| Crystal | Symmetry | Case | Method | Result |
|---|---|---|---|---|
| tetragonal HfTi₂Ag₃ | P4/mmm | on the lattice of HfTi2Zn3 | r2SCAN | net spin moment 0.5 Bohr magnetons per atom |
| rhombohedral Li₄AgCl₅ | R3m | -1% uniaxial strain along [1-100] | GW (G0W0@PBEsol) | calculated Eg^dir 4.893 eV |